Simulation summary

- 4H-SiC, C_Si-F_C complex, on the hexagonal site of Si and the quasi-cubic site of C, net spin 1 μB at charge 0 and 0 μB at charge -1: HISS + one-dimensional multiphonon theory with HSE06 coupling (remark: from an extrapolated curve; other routes probably dominate; such values missed their lab check badly, and real capture can be far faster) direct NMP hole capture cross section, 300 K, charge state -1 1.1e-24 cm²
- acetic acid adsorbed on Si(111), with one OH on each top Si atom, coverage 0.87 per nm², intact: r2SCAN+rVV10 (remark: an idealized termination) sum of the net atomic Bader charges over the adsorbate 0.01 e, VL shift upon adsorption -0.23 eV
- cubic Y2O3 in Ia-3, Zn on Y's site, charge +2, spin 3/2, on the Y site with 6 O at a mean 2.28 Å, about C3 symmetry, nucleus: Zn with 3 O at 1.94 Å, part of the defect, 2.91 Å from the atom with the most spin: PBEsol on HSE06 geometries (remark: a lower, rearranged state exists; the ground state is unsure) ⁶⁷Zn quadrupolar coupling constant CQ 56.9 MHz, net unpaired spin inside the atomic Voronoi polyhedron 0.000 electrons
- amorphous Ga-Zn mixed oxide with a molar Ga-to-Zn ratio of 1:5, O atom (neighbours Zn at 1.82 Å (which has 4 O), Zn at 1.88 Å (4 O), Zn at 1.92 Å (4 O); 3.14 Å from the defect) at an O vacancy holding one H (charge +1; as H on metal; the missing O was bonded to 4 Zn; nearest metals Zn at 1.8 Å, Zn at 1.9 Å, Zn at 2.6 Å, Zn at 2.7 Å and Zn at 3.1 Å): r²SCAN (remark: such values missed their lab check; a learned potential made the glass) ¹⁷O QCC (C_Q) 4.50 MHz, electric-field-gradient (EFG) asymmetry η 0.32
- GaSb, V_Ga, net spin 1 μB at charge -2 and 0 μB at charge -3: r²SCAN (remark: depends on the cell's size; such barriers missed their lab check, and real ones can be far lower) classical barrier for electron capture at charge state -2 (configuration-coordinate diagram) 0.00 eV, activation barrier for capture of an electron at charge -2, Marcus model 0.00 eV, Marcus barrier for hole capture in charge state -3 0.61 eV
- rutile TiO2 in P42/mnm, Tc on Ti's site, net spin 2 μB at charge +1 and 3 μB at charge 0: HSE06 (remark: depends on the cell's size; the host also self-traps holes; such values missed their lab check) emission bandwidth at 0 K for hole capture by a center of charge 0 0.43 eV
- YF₃(010) surface with one added formula unit of YF₃, reaction Y(CH3)2* + F* + CH4(g) → Y(CH3)3* + HF(g) at the added Y atom (originally bonded to 6 F), 1.66 nm² cell: HSE06-D3(BJ)//r2SCAN+rVV10 (remark: not checked against measurements) reaction energy of the ligand's uptake 3.12 eV
- cleavage of SiH₂Cl₂* into SiHCl₂* and H* on the (111) face of Ni/Si-terminated NiSi predosed with 1.3 iPr-amd per square nanometre, 1.54 nm² cell, iPr-amd: N,N'-diisopropylacetamidinate: optB88-vdW//rev-vdW-DF2 (remark: the same calculation in rev-vdW-DF2 missed its lab check on clean surfaces' barriers; the saddle is mainly another motion than the bond's breaking) transition-state energy relative to the adsorbed reactant 0.22 eV, Ea,rev (from separately adsorbed products) 1.24 eV, TS energy vs. gas-phase reactant -0.45 eV
- Ni₂Al₃ in No. 164, manganese diffusion by exchange with a vacancy, on Ni's site, paired with a vacancy of Ni: optB86b-vdW on r2SCAN geometries (remark: not checked against measurements) impurity–vacancy binding energy (positive if attractive) 0.13 eV
- H-covered Si₀.₅Ge₀.₅(100) surface (2×1, 1 H on each dimer atom), etch step (*GeH)(*Si)2SiH + Cl2(g) → (*Si)2SiHCl + *GeHCl (Cl2 breaking the Si-Ge dimer bond), at the Si that starts bonded to H at 1.49, Si at 2.35, Si at 2.36 and Ge at 2.46 Å, whose 2.46 Å bond breaks, 1.22 nm² cell: transition-state theory on r2SCAN+rVV10 (remark: this method missed its lab check on barriers; a lower path may exist; for an etchant aimed at that atom, though a free one may go elsewhere; one random arrangement of the alloy) base-10 logarithm of the reaction rate in s⁻¹ per unoccupied site, starting from the gaseous reactant at 1 Torr and 25 °C 1.1, base-10 logarithm of the reaction rate in s⁻¹ per unoccupied site, starting from the gaseous reactant at 1 Torr and 250 °C 1.9, base-10 logarithm of the reaction rate in s⁻¹ per unoccupied site, starting from the gaseous reactant at 1 Torr and 600 °C 2.5, decadic logarithm of the barrier-crossing rate constant in s⁻¹ from the adsorbed state at 25 °C 6.7, decadic logarithm of the barrier-crossing rate constant in s⁻¹ from the adsorbed state at 250 °C 9.2, decadic logarithm of the barrier-crossing rate constant in s⁻¹ from the adsorbed state at 600 °C 10.5
- amorphous indium gallium zinc oxide with an atomic ratio of In:Ga:Zn = 2:1:3, interstitial H (charge 0; as H on metal; nearest metals Zn at 1.7 Å, Zn at 1.8 Å, Zn at 2.1 Å, Zn at 3.5 Å and Ga at 3.5 Å): HSE06 (remark: not checked against measurements; a learned potential made the glass; the structure isn't a minimum in HSE06) energy above the mean of the adjacent charge states, positive if this form is never stable, only the hydride counted at -1 2.31 eV
- InGaZnO₄ (amorphous, low density, 5.53 g/cm³), nearest metal to an H on metal at interstitial H (charge -1): r²SCAN (remark: such values missed their lab check; a learned potential made the glass; most sites include a lasting rearrangement of the glass; most sites probably have a lower form) site-averaged magnitude of the ⁷¹Ga NMR quadrupolar coupling C_Q (8 such Ga sites) 22.6 MHz, ⁷¹Ga nuclear quadrupole coupling constant C_Q (smallest absolute value, 8 sites with Ga in that position) 7.6 MHz, upper end of the range of unsigned ⁷¹Ga quadrupole couplings C_Q at 8 such gallium sites 34.0 MHz, 1σ width of the distribution of ⁷¹Ga quadrupolar coupling magnitudes C_Q over 8 sites where that atom is gallium 9.5 MHz, average absolute ⁷¹Ga C_Q of the 4 Ga sites with 3 O bonds and 1 H bonds 30.2 MHz
- amorphous indium gallium zinc oxide with an atomic ratio of In:Ga:Zn = 3:2:1, O atom (neighbours Ga at 1.86 Å (which has 4 O), Zn at 1.92 Å (4 O), In at 2.15 Å (5 O); 2.91 Å from the defect) at an O vacancy (charge 0; the missing O was bonded to 3 In; nearest metals In at 1.7 Å, In at 2.0 Å, In at 2.3 Å, Ga at 3.0 Å and Ga at 3.5 Å), 1 eV broadening, energy scale calibrated to ZnO's measured peak: LAK with a full core hole on r2SCAN geometries (remark: not checked against measurements; a learned potential made the glass) O K-edge absorption intensity at the top of peak 1 of 3 (as a cross section) 1.13 Mb, O K-edge XANES peak height (absolute cross section, 2nd of 3 peaks) 0.48 Mb, absolute height of the 3rd of 3 oxygen K-edge absorption peaks 0.46 Mb
- RhAl in Pm-3m, in tension along [110], other stresses relaxed: RPBE (remark: past the first instability in r2SCAN) true stress at 25% tensile strain 28.3 GPa, true stress at 27.5% tensile strain 27.9 GPa, true stress at 30% tensile strain 27.2 GPa
- clean InP(110) slab, band of the symmetric Mo-O stretch of O bonded to In and Mo (one mode per cell) at the reacting site after the step MoO2Cl2 → MoO2Cl* + Cl*, 1.5 nm² cell: r2SCAN+rVV10 (remark: the product may have lower forms) band position (harmonic approximation) 909 cm^-1
- h-BN in No. 194, C_B-O_N complex, at the measured lattice, charge 0, Cs symmetry, atom: the defect's O, with 2 B as neighbours: r²SCAN on-site force constant along the stiffest axis (all other atoms fixed) 46.9 eV/Å², self-force constant along the middle principal axis with the rest of the lattice frozen 24.7 eV/Å², minimum principal value of the onsite force-constant tensor Φii (all other atoms clamped) 7.76 eV/Å²
- SiH₂Br₂(ads) → SiH₂Br(ads) + Br(ads) on the Mo(321) surface: harmonic transition-state theory on optB88-vdW//rev-vdW-DF2 (remark: the same calculation in rev-vdW-DF2 missed its lab check on barriers; it probably has a faster way to split; the saddle is mainly another motion than the bond's breaking; further bonds break past the saddle) log₁₀ of the forward rate constant kf (s⁻¹) at 200 °C 12.5, log₁₀ of the forward rate constant kf (s⁻¹) at 300 °C 12.5, log₁₀ of the forward rate constant kf (s⁻¹) at 400 °C 12.5, log10 kb (s⁻¹ per site, unit coverages) at 300 °C -14.9, log10 of the reaction probability per incident gas molecule at 300 °C 0.0
- amorphous indium gallium zinc oxide with an atomic ratio of In:Ga:Zn = 5:1:3, In atom (bonded to 5 O; 3.24 Å from the defect) at interstitial H (charge -1; as H on metal; nearest metals Zn at 1.7 Å, In at 1.9 Å, Zn at 2.5 Å, Ga at 2.9 Å and In at 3.2 Å): HSE06 on r2SCAN geometries (remark: such values missed their lab check, which had only other elements; a learned potential made the glass; usually not the lowest form at this charge) indium-115 quadrupolar coupling C_Q -203 MHz
- amorphous indium gallium zinc oxide with an atomic ratio of In:Ga:Zn = 1:3:2, O atom (bonded to 1 In and 2 Ga; 3.02 Å from the defect) at interstitial H (charge -1; as H on metal; nearest metals Ga at 1.6 Å, Zn at 1.8 Å, Ga at 3.1 Å, In at 3.2 Å and Ga at 3.3 Å): HSE06 on r2SCAN geometries (remark: such values missed their lab check; a learned potential made the glass; usually not the lowest form at this charge) ¹⁷O QCC (C_Q) 4.88 MHz
- gaseous Ir(CO)(NH3), name: ammine(carbonyl)iridium: binary-encounter-Bethe (BEB) theory on G0W0 levels//ωB97X-D3(BJ) (remark: not checked against measurements) total ionisation cross section σ_ion for 8 eV electrons 0.157 Å², total ionisation cross section σ_ion for 10 eV electrons 1.49 Å², total ionisation cross section σ_ion for 12 eV electrons 2.93 Å², total ionisation cross section σ_ion for 15 eV electrons 4.81 Å², total ionisation cross section σ_ion for 20 eV electrons 7.74 Å², total ionisation cross section σ_ion for 30 eV electrons 11.7 Å²
- F at a subsurface interstitial site of Pd(111), 1.7 F atoms/nm², most stable site 2.15 to 4.3 Å deep: rev-vdW-DF2 (remark: this method missed its lab check on pure metals; a host atom moved far off its site) ΔE_abs = E(host + F) + ½ E(H₂, gas) − E(host) − E(HF, gas) 3.42 eV, ΔE relative to on-surface F 2.98 eV
- V₂AlC in No. 194, MAX-phase structure, in shear on (0001) along [2-1-10], other stresses relaxed: r²SCAN bond distance r_V–Al (bond with the largest elongation, shear strain 0%) 2.723 angstrom, bond distance r_V–Al (bond with the largest elongation, shear strain 1.4%) 2.743 angstrom, bond distance r_V–Al (bond with the largest elongation, shear strain 3.5%) 2.779 angstrom, bond distance r_V–Al (bond with the largest elongation, shear strain 7%) 2.847 angstrom, bond distance r_V–Al (bond with the largest elongation, shear strain 10.5%) 2.931 angstrom, bond distance r_V–Al (bond with the largest elongation, shear strain 12.2%) 2.979 angstrom
- monoclinic (P21/c) Hf0.5Zr0.5O2 with Sr on 6.25% of the cation sites and Ta on 12.5% of the cation sites, stress-free, one quasi-random Hf13Zr13Ta4Sr2O64 cell: PBEsol εr^S (static, mean) 20.8, lowest principal static dielectric constant at constant strain 16.6, intermediate principal low-frequency dielectric constant at constant strain, ionic plus electronic 21.9, ε_max^S (static, largest principal value) 23.7
- shorted MIM structure with TiN(001) plates and a (001)-oriented P4mm PbZr₀.₅Ti₀.₅O₃ insulator, 17 cation planes thick, ending in (Zr,Ti)O2, ordered alloy, rock-salt TiN strained to fit the film, abrupt single-domain model: r2SCAN+rVV10 (remark: not checked against measurements; the electrode is strained by up to 5.5%; carriers spilled into the film in r2SCAN+rVV10, so barriers and fields reflect a pinned band edge, not the interface) out-of-plane zero-field polarization of the structure at the film center 79.3 μC cm⁻², electric displacement field at the center of the film 78.3 μC cm⁻²